The point defect Sb_{Zr} in monoclinic zirconia was studied in DD-RSH-CAM, where its minimum Sb–O interatomic distance in charge state +1 equals 1.94 Å, its Δr(Sb) from the lattice site, q = +1 equals 0.19 Å, its minimum Sb–O interatomic distance in charge state -1 equals 2.01 Å and its Δr(Sb) from the lattice site, q = -1 equals 0.23 Å.
Sb on Si's site in HfSiO4 (I41/amd) was studied in DFT (r2SCAN), where its minimum Sb–O interatomic distance in charge state +1 equals 1.83 Å, its Δr(Sb) from the lattice site, q = +1 equals 0.01 Å, its minimum Sb–O interatomic distance in charge state 0 equals 1.91 Å, its Δr(Sb) from the lattice site, q = 0 equals 0.37 Å, its minimum Sb–O interatomic distance in charge state -1 equals 1.98 Å and its Δr(Sb) from the lattice site, q = -1 equals 0.53 Å.
The point defect Sb_{Zr} in monoclinic HfZrO4 (HZO) (P2_1, #4) (ordered alloy) was studied in DD-RSH-CAM, where its minimum Sb–O interatomic distance in charge state +1 equals 1.93 Å, its Δr(Sb) from the lattice site, q = +1 equals 0.21 Å, its minimum Sb–O interatomic distance in charge state -1 equals 2.04 Å and its Δr(Sb) from the lattice site, q = -1 equals 0.21 Å.
The point defect Sb_{Zn} in tetragonal Zn2SnO4 (zinc orthostannate) (P4_122, #91) (Wyckoff 4c, CN = 4 (O), d_avg = 1.99 Å) was studied in DFT (r2SCAN), where its minimum Sb–O interatomic distance in charge state +3 equals 1.89 Å, its Δr(Sb) from the lattice site, q = +3 equals 0.01 Å, its minimum Sb–O interatomic distance in charge state +2 equals 1.98 Å, its Δr(Sb) from the lattice site, q = +2 equals 0.01 Å, its minimum Sb–O interatomic distance in charge state +1 equals 2.07 Å and its Δr(Sb) from the lattice site, q = +1 equals 0.01 Å.